Computed values

HSE06 predicts that NaMoO3F (Pc) has a calculated energy gap of 4.47 eV.
r2SCAN gives PaCo2 (Fd-3m) a net magnetic moment μ of 0.00 μ_B/atom.
PBEsol gives LuAgBi2 (P4/nmm) an electron-phonon-coupling-weighted log-average phonon energy of 7.5 meV and a λep⟨(ħω)²⟩ of 30 meV².
HSE06 gives Na2S (P63mc) a calculated energy gap of 3.16 eV.
PET-OMAD, quasi-harmonic to first order (on a structure that the potential relaxed and DFT didn't) gives CuPt-ordered In2SbAs an αL (directional avg., 300 K, ML potential) of 4.6 10⁻⁶/K, a mean linear thermal expansion coefficient from 300 to 1000 K predicted by a machine-learning potential of 4.9 10⁻⁶/K, an average Grüneisen parameter at room temperature from a machine-learning potential of 0.50, a lattice thermal expansion coefficient (1/a)(da/dT) at room temperature with an ML potential of 5.0 10⁻⁶/K, a MLIP-predicted axial thermal expansion coefficient αb at room temperature of 5.0 10⁻⁶/K and a thermal expansion coefficient along the c axis at room temperature from a machine-learned potential of 3.9 10⁻⁶/K.
PBEsol gives SrMgSi3 (I4mm) a ΔEf of -0.15 eV/atom.
r²SCAN+rVV10 gives CuInSnTe4 (I-4) a ΔEf of -0.26 eV/atom.
HSE06 gives Na2TiO3 (C2/c) a calculated energy gap of 5.31 eV.
PBEsol gives AlB2-type yttrium diboride a net magnetic moment μ of 0.00 μ_B/atom.
r²SCAN+rVV10 gives SrTa2N4 (P2/c) a hole effective mass in the heaviest direction of 7.70 m_e, a VB1–VB2 splitting at the VBM of 0.33 eV, a smallest splitting between the lowest and next conduction bands near the conduction band minimum of 0.00 eV, a closest approach in energy of the top valence band to the next lower band around the VBM of 0.18 eV and a limited density-of-states mass mde for electrons of 1.30 m_e.
r2SCAN predicts that TaSb (I41md) (no spin) has a ρ_calc of 11.92 g cm⁻³, an atomisation energy per atom of 5.23 eV/atom and a DOS at the Fermi level of 0.088 per eV per atom.
r2SCAN gives AuCu3-type LaPb3 a ρph(300 K) along the best-conducting direction (r2SCAN) of 23.70 micro-ohm cm.
r2SCAN gives BiTiSbO6 (P312) a mean atomic volume of 13.1 Å³/atom.
anisotropic Eliashberg theory in PBEsol predicts that L12 Zr3In has a Tc (aniso. Eliashberg) of 0.2 K.
HSE06 predicts that BaLu2F8 (C2/m) has a calculated minimum direct band gap of 9.60 eV.
r2SCAN gives Ba4Ti5P2O9 (P4/mmm) (remark: the magnetic order is undecided) a largest site-resolved magnetic moment of 0.42 μ_B, a spontaneous magnetization of 0.04 T, a Fermi-level spin polarization magnitude of 36 % and a min(E_non-FM) − EFM of 0.0 meV per magnetic atom.